Calculated properties

(101) face of α-cristobalite (SiO2) bearing 4.9 single silanols (≡Si–OH) per square nanometre, reaction O-H* + NbF5 → O-NbF4* + HF (first ligand exchange), 1.63 nm² cell / r2SCAN+rVV10 / length of the newly formed Nb–O bond in the product: 1.84 Å